Calculated properties

PBEsol run on AgSO4 (P-1), (010) in-plane biaxial strain of +3% finished: lowest ω_opt(Γ) (< 0 if imaginary) = 63.30 cm^-1
rVV10 run on Nb2PdS4Se2 (C2/m) finished: lowest ω_opt(Γ) (< 0 if imaginary) = 73.04 cm^-1
SevenNet-0 (machine-learned potential) run on Ta2NbSb (Ama2) finished: lowest ω_opt(Γ) (< 0 if imaginary) = 101.4 cm^-1
PET-MAD-S 1.6 (machine-learned potential) run on RuLaSi3 (I4mm) finished: lowest ω_opt(Γ) (< 0 if imaginary) = 118.4 cm^-1